Simulation summary

rev-vdW-DF2//r2SCAN+rVV10 predicts that the reaction N(g) → N(surface) on initially bare Al(110), after adsorbing 8.9 N per nm² (0.90 nm² cell) (remark: r2SCAN+rVV10 missed its lab check; a rebuilt layer, which a real surface needn't reach) has a mean reaction energy (from zero up to this coverage) of -7.09 eV.
rev-vdW-DF2//r2SCAN+rVV10 gives the reaction H(surface) + 1/2 Cl2(g) → Cl(surface) + 1/2 H2(g) on Si(111) with one H on every top Si atom after H→Cl exchange of 7.8 per nm² (1.15 nm² cell) (remark: r2SCAN+rVV10 missed its lab check on metals) a mean reaction energy (from zero up to this coverage) of -1.67 eV.
rev-vdW-DF2//r2SCAN+rVV10 gives the reaction 1/2 N2(g) → N(surface) on Cu(110) slab, initially bare, with N surface coverage of 1.4 atoms per square nanometre (0.72 nm² cell) (remark: r2SCAN+rVV10 missed its lab check) a mean reaction energy (from zero up to this coverage) of 0.92 eV.
RPBE//r2SCAN+rVV10 gives the reaction O(surface) + 2 HF(g) → 2 F(surface) + H2O(g) on fluorinated wurtzite ZnO(0001) (5.6 bridging F/nm²) after substitution of 1.8 O/nm² by 2 F each (1.08 nm² cell) (remark: not checked against measurements; a rebuilt layer, which a real surface needn't reach; the polar slab has an unscreened field) a mean reaction energy (from zero up to this coverage) of -1.30 eV and a mean reaction energy (from 0.9 per nm² up to this coverage) of -1.24 eV.
rev-vdW-DF2//r2SCAN+rVV10 gives the reaction 1/2 Br2(g) → Br(surface) on initially bare Si0.5Ge0.5(100), with buckled dimers (p(2×2)), after adsorbing 13.1 Br per nm² (1.23 nm² cell) (remark: r2SCAN+rVV10 missed its lab check on metals; a rebuilt layer, which a real surface needn't reach; one random arrangement of the alloy) a mean reaction energy (from zero up to this coverage) of -1.45 eV and a mean reaction energy (from 9.8 per nm² up to this coverage) of -1.12 eV.
rev-vdW-DF2//r2SCAN+rVV10 gives the reaction O(surface) + 2 HCl(g) → 2 Cl(surface) + H2O(g) on initially bare monoclinic HfO2(-111), after replacing 0.8 O per nm² by 2 Cl each (1.31 nm² cell) (remark: not checked against measurements) a mean reaction energy (from zero up to this coverage) of -2.08 eV.
HSE06//r2SCAN+rVV10 predicts that the reaction N(surface) + 3/2 F2(g) → 3 F(surface) + 1/2 N2(g) on rearranged form of amorphous Si3N4 with F and NH, after replacing 2.6 N per nm² by 3 F each (1.16 nm² cell) (remark: not checked against measurements; a rebuilt layer, which a real surface needn't reach; its edge-sharing tetrahedra may be unusually reactive; one patch of a glass that a learned potential made) has a mean reaction energy (from zero up to this coverage) of -11.43 eV.
rev-vdW-DF2//r2SCAN+rVV10 predicts that the reaction Cl(g) → Cl(surface) on AlN (10-10) surface, bare before adsorption, with 8.6 × 10¹⁴ Cl atoms/cm² adsorbed (0.93 nm² cell) (remark: not checked against measurements; a rebuilt layer, which a real surface needn't reach) has a mean reaction energy (from zero up to this coverage) of -2.93 eV.
RPBE//r2SCAN+rVV10 predicts that the reaction 1/2 Cl2(g) → Cl(surface) on TiN(111), with a full layer of O in the places of the next N, after adsorbing 19.4 Cl per nm² (0.93 nm² cell) (remark: not checked against measurements; a rebuilt layer, which a real surface needn't reach) has a mean reaction energy (from zero up to this coverage) of -0.88 eV and a mean reaction energy (from 12.9 per nm² up to this coverage) of -0.46 eV.
HSE06//r2SCAN+rVV10 gives the reaction OH(surface) + 1/2 F2(g) → F(surface) + 1/2 O2(g) + 1/2 H2(g) on α-cristobalite SiO2(101) with 4.9 single silanols per nm², after replacing 3.7 OH per nm² by F (1.63 nm² cell) (remark: not checked against measurements) a mean reaction energy (from zero up to this coverage) of -0.66 eV.